* a-InGaZnO4 (cooling rate 270 K/ps), O atom (bonded to 1 In and 3 Zn at 1.94 to 2.16 Å), pristine, quenched model 8: r2SCAN with semicore states (remark: such values missed their lab check; a learned potential made the glass) ¹⁷O quadrupolar coupling constant C_Q 3.31 MHz